First-principles data

According to dielectric-dependent range-separated hybrid r²SCAN, Ni_Se in free-standing monolayer 2H-WSe2 (remark: a charge is only barely stable; such values missed their lab check) has a (0/+) defect level above the top of the valence band of 0.12 eV, a (0/+) defect level below the bottom of the conduction band of 2.45 eV and a charge-state transition energy E(+1/0) on the absolute vacuum scale of -5.64 eV.

At the r2SCAN meta-GGA level, Fe incorporated on the Al sublattice in rhombohedral LaAlO3 (R-3c) (spin-polarized, total moment 5 μB at charge state 0 and 4 μB at charge state -1) (remark: this method missed its lab check) shows a (-/0) defect level above the top of the valence band of 3.16 eV and a (-/0) defect level below the bottom of the conduction band of 1.23 eV.

At the HSE06 hybrid DFT level, P on Si's site next to Ti on Si's site in beta-Si3N4 (P63/m) (in its lowest form at each charge) (remark: not checked against measurements) shows a (2-/0) defect level above the top of the valence band of 4.39 eV, a pressure coefficient of ε(0/-2) − EV of 17 meV/GPa and a linear pressure coefficient of E_CBM − ε(0/-2) of -3 meV/GPa.

According to HSE06 hybrid DFT, Au incorporated on the Mg sublattice in MgO (spin-polarized, total moment 2 μB at charge state +1 and 1 μB at charge state 0) (remark: the spin is unsure) has a (0/+) defect level above the top of the valence band of 2.41 eV and a (0/+) defect level below the bottom of the conduction band of 4.13 eV.